1. TaGaSeCl$_4$ (#5): DFT (PBEsol) mean electronic dielectric constant ε$_∞$ 5.443, n$_∞$ (orientational average) 2.333